Calculated properties

| Crystal | Case | Functional | Remark | Electric quadrupole coupling constant C_Q of the O-17 nucleus [MHz] | Quadrupolar asymmetry parameter η$_{Q}$ |
|---|---|---|---|---|---|
| amorphous InGaZnO$_{4}$ quenched at 270 K/ps | O atom (bonded to 2 In and 1 Zn; 3.99 Å from the defect) at an O vacancy (charge +2; the missing O was bonded to 2 Ga and 1 Zn; nearest metals Ga at 2.1 Å, Ga at 2.7 Å, Zn at 2.7 Å, Ga at 3.4 Å and Zn at 3.9 Å) | r2SCAN | such values missed their lab check; a learned potential made the glass; the sign means little, as η is near 1 | 4.32 | 0.91 |